a free-standing (111) film of 2 cation layers cut from polar orthorhombic (Pca21) ZrO2, polar axis c, 1×2 cell, with 1 × (O²⁻ added on the positive face and O²⁻ taken off on the negative face) per 92 Å² cell, faces named by its polarization as cut / r2SCAN+rVV10 (remark: not checked against measurements; the film left that phase as it relaxed, and what it became depends on the search) / mean bond length of O bound to 2 cations (at the polarization's negative face) 2.00 Å / mean Bader charge of O bound to 2 cations (at the polarization's negative face) -1.27 e / mean bond length of O bound to 3 cations (at the polarization's negative face) 2.14 Å / mean Bader charge of O bound to 3 cations (at the polarization's negative face) -1.34 e / mean bond length of O bound to 4 cations (at the polarization's negative face) 2.20 Å / mean Bader charge of O bound to 4 cations (at the polarization's negative face) -1.35 e
unsupported (011) nanosheet comprising 10 cationic layers of m-HfO$_2$ (P21/c), bare / r2SCAN+rVV10 (remark: not checked against measurements) / mean bond length of O bound to 2 cations (at the surface) 1.97 Å / mean Bader charge of O bound to 2 cations (at the surface) -1.22 e / mean bond length of O bound to 3 cations (at the surface) 2.11 Å / mean Bader charge of O bound to 3 cations (at the surface) -1.32 e
a free-standing (001) film of 2 cation layers cut from tetragonal (P42/nmc) Hf0.5Zr0.5O2, indexed on a 3.6 × 3.6 × 5.2 Å cell, Hf and Zr in alternate planes, bare, held to its symmetry / r2SCAN+rVV10 (remark: not checked against measurements; keeps its phase only while its symmetry is held) / mean bond length of O bound to 2 cations (at the surface) 2.01 Å / mean Bader charge of O bound to 2 cations (at the surface) -1.27 e / mean bond length of O bound to 3 cations (at the surface) 2.12 Å / mean Bader charge of O bound to 3 cations (at the surface) -1.32 e